Crystal, Symmetry, Case, Functional, Remark, Result, measured
a-InGaZnO4 at a low density of 4.75 g/cm³, -, "O atom (bonded to 1 Ga and 2 Zn; 3.79 Å from the defect) at interstitial H (charge +1; as a hydroxyl; nearest metals Zn at 2.4 Å, In at 2.5 Å, Zn at 2.8 Å, Zn at 2.9 Å and Ga at 3.2 Å)", LAK on r2SCAN geometries, "such values missed their lab check; a learned potential made the glass; includes a lasting rearrangement of the glass; the sign means little, as η is near 1", ¹⁷O quadrupolar coupling constant C_Q 3.68 MHz, -
hydroxylated (-111) face of monoclinic-phase HfO2 with singly coordinated OH at 2.3 nm⁻² and bridging OH at 2.3 nm⁻², -, "band of the symmetric C-H stretch of CH3 bonded to C (one mode per cell) at the reacting site after the step O-H* + ZnEt2 → O-ZnEt* + C2H6, slab model with a cell area of 1.3 nm²", r2SCAN+rVV10, not checked against measurements; the product may have lower forms, IR intensity per cell with the field normal to the surface 4.9 km/mol, -
B2H6/β-Si3N4(0001) adsorption system with site densities of 6.0 per nm² for NH2 and 6.0 per nm² for NH, -, 0.67 intact molecules per nm², ωB97M-V//r2SCAN+rVV10, not checked against measurements, "adsorption energy, negative when adsorption is favourable -0.35 eV", -
α-cristobalite SiO2(101) with 4.9 single silanols per nm², -, "etch step (*O)3Zr(OH) + HF(g) → (*O)3ZrF + H2O(g) (HF replacing OH; Zr in place of the reacting Si atom), 1.63 nm² cell", r2SCAN+rVV10, -, "change in perpendicular dipole moment per cell from the starting surface to the end of the step (positive towards the vacuum, any evolved gas removed) -0.03 e Å", -
hydroxylated monoclinic ZrO2 (-111) facet with 4.5 μ-OH groups per nm², -, "surface O atom (bonded to 3 Zr, and to Zr of the adsorbate; 0.9 Å below the adsorbate-free surface's top heavy atom) beside the adsorbed product of the step O-Zr(C5H5)(NMe2)2* + O3 → O-Zr(NMe2)2(C5H5O3)* (earlier: ZrCp(NMe2)3 binds at O-H and loses NMe2 as HNMe2), coverage 0.75 × 10¹⁴ cm⁻²", HSE06 ΔSCF on r2SCAN+rVV10 geometries, "its lab check passed, but had no case like this; the product may have lower forms", O 1s XPS peak position on a binding-energy scale zeroed at the adsorbate-free surface's vacuum level and calibrated with one measured line 534.68 eV; binding energy offset of the oxygen 1s photoemission peak from the substrate's own peak 0.05 eV, -
amorphous-phase Ga2O3, -, "Ga atom (bonded to 4 O at 1.80 to 1.91 Å), pristine, quenched model 2", HSE06 on r2SCAN geometries, such values missed their lab check; a learned potential made the glass, quadrupole interaction constant C_Q of the ⁷¹Ga nucleus -26.8 MHz, -
diamond cubic Si, Fd-3m, "Ag on Si's site, charge -2, spin 1/2, about C1 symmetry, nucleus: Si with 4 Si at 2.35 to 2.36 Å, 3.84 Å from the atom with the most spin", HSE06, -, Voronoi spin population of the atom 0.023 electrons; s-orbital spin population in the atom's PAW sphere 0.002 electrons; PAW-sphere p spin population of the atom 0.008 electrons; d contribution to the site's PAW-sphere spin magnetisation 0.001 electrons, -
the Al adatom on La-terminated C15 Al2La(331), -, "ideal cut, lowest-energy termination", r²SCAN, this method missed its lab check on pure metals' adatoms; uses lower magnetic states in which it wasn't relaxed; this ideal face wouldn't be stable in equilibrium, energy barrier to migration parallel to [-110] 0.73 eV; hopping barrier along [-110] measured from the deepest metastable state on the hop path 0.49 eV, -
YNi2, Fd-3m, r2SCAN structure, r2SCAN + spin-orbit coupling + Boltzmann transport with a constant mean free path, the same calculation in r2SCAN missed its lab check; the mean Hall coefficient's sign depends on the scattering that is assumed, "ordinary RH at 295 K (low-field limit, negative if electron-like) -1.15 ×10⁻¹⁰ m³/C", -
layered hexagonal (held flat) Al0.67Sc0.33N with Be on 18.8% of the cation sites and compensating vacancies on 6.25% of the N sites, -, "stress-free, one quasi-random Al23Sc16Be9N45 cell", PBEsol, not checked against measurements, energy relative to the wurtzite phase 47.7 meV per formula unit, -
gaseous TiCl2(NMe2)2, -, -, PBE0-D3(BJ), -, closest Ti-Cl separation between the central atom and its ligands 2.230 Å; max. Ti-Cl bond length (central atom to ligand) 2.241 Å; Ti-N internuclear separation (center-ligand) 1.848 Å; IAO partial charge of the central Ti atom 1.25 e; net atomic charge of the central titanium atom by Bader partitioning 2.07 e, -
the reaction AlH3(N(CH3)3)* → AlH3* + N(CH3)3* on Al/Sc-terminated Al3Sc(111) precovered with 10.3 Sc per nm², -, 1.16 nm² cell, harmonic transition-state theory on RPBE//rev-vdW-DF2, "it may split as it lands; may be too fast, as any rise to the separated fragments isn't counted; further bonds break past the saddle", log10(kf/s⁻¹) at 200 °C 9.0; log10(kf/s⁻¹) at 300 °C 9.9; log10(kf/s⁻¹) at 400 °C 10.5, -
Ag, Fm-3m, neutral V_{Ag}, RPBE on rescaled r2SCAN geometries, not checked against measurements, formation energy E_f 0.59 eV, "Ag (Fm-3m): vacancy formation energy 1.09 eV (near the melting point, equilibrium measurements)"
the gas-phase ion-pair formation e⁻ + IrCp(NCMe) → IrCp⁻ + MeCN⁺ + e⁻, -, NCMe: acetonitrile, ωB97M-V//ωB97X-D3(BJ), not checked against measurements, thermochemical threshold at 0 K 12.47 eV, -
"Te:HfO2 in the non-polar Pbcn phase, 6.25% Te on cation sites", -, "relaxed lattice parameters and positions (zero stress), one Hf30Te2O64 SQS, no configurational averaging", r2SCAN+rVV10, -, "effective coordination number (ECN) of Te 5.8; d_mean(Te), bond length 2.140 Å; effective coordination number (ECN) of Hf 5.9; d_mean(Hf), bond length 2.083 Å; effective coordination number (ECN) of O 2.9; d_mean(O), bond length 2.086 Å", -
the gas-phase dissociation GaHF2⁺ (rearranged) → GaHF⁺ + F, -, -, ωB97M-V//ωB97X-D3(BJ), not checked against measurements, energy change on dissociation at 0 K 3.24 eV, -
reaction Ni(CH3CH(CH2)CH3)Cl* → NiCl* + CH3CH(CH2)CH3* on Al/Ni-terminated NiAl(110), -, -, harmonic transition-state theory on rev-vdW-DF2, this method missed its lab check on barriers, "log10(kf/s⁻¹) at 200 °C 5.7; log10(kf/s⁻¹) at 300 °C 6.9; log10(kf/s⁻¹) at 400 °C 7.8; 300 °C reverse rate constant per site at unit coverages, log10(k/s⁻¹) 11.0", -
one Au atom on free-standing monolayer 1T-PtSe2 with one Pt vacancy, -, at the transition state for passing through, r2SCAN+rVV10, -, height above the mid-plane of the sheet 2.87 Å; Au Bader charge 0.02 e; minimum Au–Se separation 2.50 Å; energy required to deform the sheet 0.27 eV, -
O2* → 2 O* on acac-precovered Ru(0001) (1.9 acac/nm²), -, "1.59 nm² cell, acac: acetylacetonate", r2SCAN+rVV10//rev-vdW-DF2, "the same calculation in rev-vdW-DF2 missed its lab check on clean surfaces' barriers; an adsorbed state may be short-lived; no saddle, as the path falls straight to the products", "barrier along the proposed path, relative to the adsorbed reactant 0.29 eV", -
pair of neutral Ne and Mn atoms in vacuum, -, "lowest-energy electronic solution found, head-on encounter, energy as ECM", scalar-relativistic MP2, not checked against measurements, internuclear separation at closest approach for E = 1000 eV 0.403 Å; internuclear separation at closest approach for E = 3000 eV 0.2541 Å, -
*H2O → *OH + *H on Ir(111) predosed with fluorine to 13.6 atoms nm⁻², -, periodic surface cell of 1.03 square nanometres, rev-vdW-DF2, this method missed its lab check on clean surfaces' barriers, "activation barrier relative to the adsorbed reactant 1.91 eV; transition-state energy relative to the separately adsorbed products 0.60 eV; transition-state destabilization relative to the clean surface, both energies referenced to the gas (positive = less stable) -0.34 eV", -
SiH2Cl2 adsorbed on a free-standing hexagonal BN monolayer, -, 0.74 intact molecules per nm², HSE06-D3//r2SCAN+rVV10, not checked against measurements, "adsorption energy, negative when adsorption is favourable -0.38 eV", -
clean Mo(110) surface, -, "reaction CH3S* + H2 → MeSH + H* at a full inhibitor layer of methanethiol (bound by MeSH → CH3S* + ½ H2; 7.8 per nm²), supercell area 1.54 nm², p_gas = 10 Pa", transition-state theory on rev-vdW-DF2//r2SCAN+rVV10, r2SCAN+rVV10 missed its lab check on layers' densities and losses, "Arrhenius activation energy referenced to the adsorbed state at 250 °C 0.98 eV; log10 of the first-order rate constant for reaction of the adsorbed species, in s⁻¹, at 250 °C -0.8; decadic logarithm of the reverse reaction rate constant, k in s⁻¹, at 250 °C 11.8; log10 γ (γ = reaction probability per collision) at 250 °C -12.7", -
a-Al2O3 (7.2 OH/nm²), -, "N atom (in C12H31N4W; bonded to C and W; one of 2 alike) of reacted W(NtBu)2(NMe2)2 (turned into C12H31N4W (with H from the slab, on O)), coverage 0.45 × 10¹⁴ cm⁻²", PBEsol ΔSCF on r2SCAN+rVV10 geometries, "its lab check passed, but had no case like this; one small patch, and a learned potential made the glass; the surface is metastable, as it has a lower form; other products may be lower", N 1s XPS peak position on a binding-energy scale zeroed at the adsorbate-free surface's vacuum level and calibrated with one measured line 402.76 eV, -